formula, space group, system, method, "theoretical direct gap Eg,dir [eV]"
BaN3Cl, P2_1/m, "(010) slab, 6.7-Å-thick slab", HISS, 5.826
Tl2HgSiSe4, I-42m, -, GLLB-SC, 1.976
ZrSnSe4, Cmc2_1, "two-dimensional (2D) nanosheet, 1-layer-thick film", r2SCAN+D3(BJ), 1.181
Sr2PbSnO6, P21/c, -, HISS, 2.984
YLuS3, Cmcm, "(110) slab, 7.1-Å-thick slab", hybrid DFT (HSE06), 2.817
SrTe3, P-421m, "(100) surface, 15.5 Å film", HISS, 1.788
Ag3PSe4, Pmn2_1, "(100) slab, 3.9-Å-thick slab", DFT (LDA), 1.087
Cu2HgSiS3Se, Cm, "(010) slab, 3.9-Å-thick slab", HSE12s+SOC, 2.560